Computed values

When monoclinic NbZrO₃N (No. 14) is calculated with HSE, the εs is 23.9.